First-principles data

CuFeI4 [I-4, tetragonal]
functional: B1WC
remark: not the ground state
theoretical band gap: 1.3 eV